bulk cubic (Fm-3m) HfO2; r2SCAN on r2SCAN+rVV10 geometries (remark: not checked against measurements); E − E(bulk monoclinic P21/c) 233.2 meV per cation
bulk tetragonal (P42/nmc) Hf0.5Zr0.5O2; LDA on r2SCAN+rVV10 geometries (remark: not checked against measurements); E − E(bulk monoclinic P21/c) 84.7 meV per cation
bulk tetragonal (P42/nmc) ZrO2; LDA on r2SCAN+rVV10 geometries (remark: not checked against measurements); E − E(bulk monoclinic P21/c) 54.7 meV per cation